Ta3VC4 (space group Pm-3m) by HISS -> bulk modulus B 365 GPa
rhombohedral Au₃NbS₃Te (space group R3m, No. 160) by HISS -> electron effective mass 0.34 mₑ
tetragonal Pb₃SnS₄ (space group P4/mmm, No. 123) by HSE06 hybrid DFT -> computed energy gap 0.26 eV
GeSi3O8 (space group Cmmm) by BLYP -> computed energy gap 3.93 eV
tetragonal VCo₃Al₂ (space group P4/mmm, No. 123), in the VCo₃Ga₂ lattice by HSEsol -> computed energy gap 0.00 eV
4H-SiC, [0001]–[11̄00] shear strain: +4.5% by non-SCC DFTB (tight binding) -> strain energy 11.07 meV atom⁻¹, τ_shear 7.440 GPa
rhombohedral HgAlAsSe (space group R3m, No. 160) by PBEsol+D3(BJ) (remark: without LO-TO splitting) -> maximum zone-center phonon frequency (no LO-TO splitting) 365 1/cm
trigonal HfTaNbC₃ (space group P3m1, No. 156), +2.4% equibiaxial strain in (112̄0) by EV93 -> density of states N(E) averaged over approximately E_F ± 0.2 eV 0.294 states/eV per atom
CdZn3S4 (space group P-4m2) by r2SCAN meta-GGA (remark: doubtful) -> κ_L along the c axis at 300 K 9.920 W/mK
tetragonal K₂GaH₅ (space group P4/mmm, No. 123) by PBEsol+D3(BJ) -> electron effective mass 0.39 mₑ
monoclinic Au₂Al₂SeS₃ (space group Cm, No. 8), in the Au₂Ga₂SeS₃ lattice by DD-PBE0 -> computed minimum vertical band gap 3.489 eV
rhombohedral Ga₃AlP₂As₂ (space group R3m, No. 160), +2% equibiaxial strain in (112̄0) by r2SCAN meta-GGA -> computed minimum vertical band gap 1.272 eV
triclinic TlIn₃H₄Se₄ (space group P1, No. 1) by HISS -> computed energy gap 2.11 eV
orthorhombic Si₂Te (space group Cmcm, No. 63), at a pressure of 2 GPa by rVV10 -> V/N 25.3 Å³ per atom
orthorhombic ordered SrSe₀.₈Te₀.₂ (space group Immm, No. 71), ε_[001] = +2.4%, uniaxial by BEEF-vdW -> V/N 33.7 Å³ per atom
rhombohedral Cs₅CuSb₂ (space group R3̄m, No. 166) by r2SCAN+D3(BJ) -> directional harmonic mean hole mass ⟨1/m_h*⟩⁻¹ 0.905 mₑ
hexagonal ordered W₀.₇₅Mo₀.₂₅Se₂ (space group P6̄m2, No. 187) by GFN1-xTB (tight binding) (remark: doubtful: it relaxed to a cell whose proportions differ from the given one's by over 8%) -> lowest optical-branch frequency at the BZ center (negative for an imaginary mode) 14.82 1/cm
orthorhombic PdCu₃ (space group Cmcm, No. 63) by DFT (PBEsol) -> electron-phonon resistivity at 300 K 3.4 μΩ cm
CaCN2 (space group R-3m) by DFT-LDA -> computed energy gap 3.44 eV
tetragonal NaGaSnS₄ (space group I4̄, No. 82) by HSE06 hybrid DFT (remark: doubtful: it includes the strain energy of another functional's geometry) -> E_form -0.80 eV per atom
InGa5Bi6 (space group P3m1), at 4 GPa by DFT (PBEsol) -> V/N 30.2 Å³ per atom
hexagonal CdYAl (space group P6₃/mmc, No. 194) by MACE-MPA-0 (machine-learned potential) -> lowest optical-branch frequency at the BZ center (negative for an imaginary mode) -79.79 1/cm
L12 Fe₃Ga by optB86b-vdW -> lowest optical-branch frequency at the BZ center (negative for an imaginary mode) 187.9 1/cm
trigonal CsLiHgF₆ (space group P3m1, No. 156) by r2SCAN+rVV10 (remark: doubtful: it includes the strain energy of another functional's geometry) -> E_form -1.89 eV per atom